## orthorhombic Li2CdGeF8 (space group No. 65)
r²SCAN shifted to the HSE06 gap results
n(0): 1.45
ε_inf: 2.11
n(589 nm): 1.46
long-wavelength birefringence: 0.027
birefringence at 589 nm: 0.029
Abbe number: 88

## rhombohedral CaRu(BO3)2 (space group No. 148)
DFT (r2SCAN) results
EFG tensor eigenvalue Vzz for Ca: -2.49 ×10²¹ V/m²
(Vxx − Vyy)/Vzz at the Ca site: 0.02
magnitude of e²qQ/h at the Ca site: 2.46 MHz
highest Ca NQR frequency: 0.526 MHz
EFG tensor eigenvalue Vzz for Ru: 22.1 ×10²¹ V/m²
(Vxx − Vyy)/Vzz at the Ru site: 0.16

## tetragonal MgNiSn (space group No. 129)
DFT (r2SCAN) results
minimum nickel–tin bond distance d_min: 2.60 angstrom
minimum magnesium–nickel bond distance d_min: 2.73 angstrom

## monoclinic C20H18FeO (space group No. 4)
r²SCAN+rVV10 results
minimum hydrogen–carbon bond distance d_min: 1.07 angstrom
distance between nearest carbon atoms: 1.20 angstrom
minimum carbon–oxygen bond distance d_min: 1.43 angstrom
minimum iron–carbon bond distance d_min: 2.02 angstrom

## orthorhombic Ru2ZnB2 (space group No. 65)
DFT (r2SCAN) results
remark: metallic, and in good metals electrons carry most of the heat
Pugh ratio (K/G): 2.17
longitudinal elastic wave velocity (vl): 6.18 km/s
transverse wave speed cT: 3.30 km/s
Debye velocity: 3.69 km/s
Debye temp.: 502 K
minimum phonon thermal conductivity: 1.5 W m-1 K-1

## KTl2YCl6 (space group P21/c)
r²SCAN+rVV10 shifted to the HSE06 gap results
photon energy hν at the 1 per micron onset of direct absorption: 5.38 eV
calculated energy difference ΔE (absorption onset minus band gap): 0.09 eV
photon energy hν at the 10 per micron onset of direct absorption: 5.50 eV
α_direct at λ = 589 nm: 0.00 per μm
η_max of an ideal 0.5 μm thick solar cell (direct transitions only): 0.0 %

## La7Ir2Te2 (space group Imm2), 193Ir Mössbauer spectrum
DFT (r2SCAN) results
Ir isomer shift δ (vs. Ir metal): 2.74 mm/s

## monoclinic Ni4AlSi (space group No. 12)
DFT (r2SCAN) results
reflectance at a wavelength of 450 nm: 40 %
reflectance at a wavelength of 550 nm: 50 %
reflectance at a wavelength of 633 nm: 57 %
reflectance at a wavelength of 650 nm: 58 %

## Fe2GeO4 (space group I41/a)
r²SCAN+U shifted to the HSE06 gap results
n(0): 2.02
ε_inf: 4.08
n(589 nm): 2.08
photon energy hν at the 1 per micron onset of direct absorption: 3.26 eV
calculated energy difference ΔE (absorption onset minus band gap): 1.12 eV
photon energy hν at the 10 per micron onset of direct absorption: 4.06 eV

## tetragonal Y4IrZn3 (space group No. 123)
DFT (r2SCAN) results
minimum yttrium–iridium bond distance d_min: 2.98 angstrom
minimum yttrium–zinc bond distance d_min: 3.05 angstrom

## La4Ni3Pt (space group Pmm2)
DFT (r2SCAN) results
atomic volume: 23.4 Å³/atom

## rhombohedral Cs2NpV3F12 (space group No. 166)
hybrid DFT (HSE06) results
calculated single-spin-channel band gap: 9.06 eV